Zr2N2Te (P-3m1) by DFT-PBEsol → density of states within about 0.4 eV of the Fermi level 0.137 states/eV per atom
Pt5NiAs (Pmmm), zinc atom occupying an arsenic lattice site, 1 in 4 by DFT-r2SCAN → density of states within about 0.4 eV of the Fermi level 0.723 states/eV per atom, net spin moment of the cell 0.000 μB, largest spin moment on one atom 1.316 μB
V6FeIr (Pm-3), neutral antisite iridium on the iron sublattice, 32-atom cell by DFT-PBEsol → density of states within about 0.4 eV of the Fermi level 0.780 states/eV per atom
SrZn3Ga9 (C2/m), silicon atom occupying a gallium lattice site (site 1 of 5), 5.56% Si by HISS → density of states within about 0.4 eV of the Fermi level 0.281 states/eV per atom
NbWMo6 (P4/mmm), neutral Nb-on-W antisite, 32-atom cell by DFT (LDA) → density of states within about 0.4 eV of the Fermi level 0.515 states/eV per atom
Cu3AsS4 (P-43m) by DFT (LDA) (remark: doubtful: the average over energy may be far from the value at the Fermi level itself, and can even change the other way) → density of states within about 0.4 eV of the Fermi level 0.366 states/eV per atom
Ca2Zn7Al (P-4m2), neutral calcium self-interstitial, 30-atom cell by DFT-HSE06 → density of states within about 0.4 eV of the Fermi level 0.343 states/eV per atom
ZrTi3V8 (P3m1), iron atom occupying a vanadium lattice site (site 1 of 4), 1 in 24 by vdW-DF3-opt1 → density of states within about 0.4 eV of the Fermi level 1.660 states/eV per atom
CaGe2 (P-3m1) by DFT (LDA) → density of states within about 0.4 eV of the Fermi level 0.225 states/eV per atom
perovskite KFeF3, oxygen atom occupying a fluorine lattice site, 16.7% O by r2SCAN+rVV10 → density of states within about 0.4 eV of the Fermi level 0.258 states/eV per atom, spin polarisation near the Fermi level -99.50 %, net spin moment of the cell 9 μB
Ru2Co3NiAl6 (Pmmm), neutral Ni-on-Al antisite (next to 6 Al, 4 Co, 2 Ni and 2 Ru), 24-atom cell by BEEF-vdW → density of states within about 0.4 eV of the Fermi level 0.576 states/eV per atom, spin polarisation near the Fermi level -5.73 %, net spin moment of the cell 1.963 μB, largest spin moment on one atom 0.491 μB
Nb2WSe2S4 (Cm) by HSE06+D3(BJ) → density of states within about 0.4 eV of the Fermi level 0.240 states/eV per atom